Computed values

r2SCAN gives amorphous 70ZnO·20WO3·10MgO (remark: a learned potential made the glass) a static dielectric constant ε0 of 14.2.
r²SCAN with HSE06's shift predicts that a-Hf0.76Si0.17Al0.07O0.786N0.786 (remark: a learned potential made the glass) has a theoretical band gap energy by the Tauc method of 3.49 eV and a RI at 633 nm of 2.327.